Computed values

We ran rev-vdW-DF2 on CH3CH2CH3* → CH3CH2CH2* + H* on Mo(110) (remark: this method missed its lab check) and found that its E_a from the adsorbed reactant is 0.72 eV and its transition-state energy relative to the gas-phase reactant is 0.35 eV.